DFT results

r2SCAN gives aluminum-site rhenium in Al<sub>7</sub>BN<sub>8</sub> (Cm, #8) (ordered compound, not a random alloy, Wyckoff site 4b, 4 × N at d<sub>avg</sub> = 1.90 Å) (remark: the spin is unsure) a local moment on the Re atom (charge +2, in its PAW sphere) of 1.49 μB, a local moment on the Re atom (charge +1, in its PAW sphere) of 0.80 μB and a local moment on the Re atom (charge -1, in its PAW sphere) of 2.12 μB.